{"compound": "ReO3-type tungsten(VI) oxide", "system": "biaxial ε∥ = +2%, (001) plane", "method": "DFT-PBE", "remark": "without LO-TO splitting", "ω_max(Γ) [cm-1]": 540}
{"compound": "VNbC2", "space_group": "P-6m2, #187", "method": "DFT-PBEsol", "remark": "without LO-TO splitting", "ω_max(Γ) [cm-1]": 646}
{"compound": "HfTi5N6", "space_group": "P2/m, #10", "method": "PET-OMat-S (machine-learned potential)", "remark": "without LO-TO splitting", "ω_max(Γ) [cm-1]": 599}
{"compound": "CdZn3SeTe3", "space_group": "P3m1, #156", "system": "3 GPa", "method": "MACE-MPA-0 (machine-learned potential)", "remark": "without LO-TO splitting", "ω_max(Γ) [cm-1]": 197}